Computed values

At the PBEsol+DMFT level, Cs2NaRhF6 [Fm-3m, no. 225] (+1.5% biaxial strain in the (001) plane) shows a highest long-lived on-site d-electron moment in the paramagnetic (PM) phase of 0.022 μ_B and a largest equal-time local magnetic moment of any d shell of 0.789 μ_B.

At the SCAN+rVV10 level, AlPbP [P3m1, no. 156] shows an E_f of -0.26 eV per atom.

At the LDA level, K4SiGeSb4 [I222, no. 23] shows an E_f of -0.31 eV per atom.

According to r2SCAN, triiron aluminide [Fm-3m, no. 225] (+2% biaxial strain in the (001) plane) has a volume of 12.0 Å^3/atom.

According to BEEF-vdW, Ca9Te2Se [C2/m, no. 12] has a density of electronic states g(E) within roughly 0.4 eV on either side of the Fermi level of 0.803 states/eV per atom.

At the r2SCAN level, Sc3ZnN [P6_3/m, no. 176] shows a density of electronic states g(E) within roughly 0.2 eV on either side of the Fermi level of 0.335 states/eV per atom.

At the PET-OMAD-S (machine-learned potential) level, In2AlNSb2 [I-4m2, no. 119] (remark: doubtful: the cell is unstable against strain in DFT) shows a Hill shear modulus of 23.36 GPa, a VRH-averaged elastic modulus E of 62.42 GPa, a stiffness matrix element C11 of 94.62 GPa, a stiffness matrix element C12 of 46.07 GPa, a stiffness matrix element C13 of 52.09 GPa and a stiffness matrix element C33 of 82.63 GPa.

At the HSE06 level, Pb2TiZrO6 [P4mm, no. 99] shows a computed band gap of 3.00 eV.

At the PET-MAD-S 1.6+D3(BJ) (machine-learned potential) level, RbKCdTe2 [I-4m2, no. 119] shows a bulk modulus B of 17 GPa.

According to PBEsol, Ti3NbAl4 [Pm] has a density of electronic states g(E) within roughly 0.4 eV on either side of the Fermi level of 0.681 states/eV per atom, a Hill shear modulus of 72.69 GPa, a VRH-averaged elastic modulus E of 183.6 GPa, a maximum zone-centre vibrational frequency of the computational cell of 362.9 cm^-1, a mixing enthalpy with respect to Pnma TiAl and Pnma NbAl of -5.025 meV/atom and a Poisson's ratio from the Hill-averaged bulk and shear moduli of 0.263.

According to r2SCAN, Ge4As3PSe4 [P1, no. 1] (remark: doubtful: it includes the strain energy of another functional's geometry) has an E_f of -0.14 eV per atom.

In experiments on SnO2 (P42/mnm), the band gap is 3.5 eV (rutile). According to r2SCAN, rutile SnO2 [P42/mnm] has a computed Eg^dir of 1.768 eV.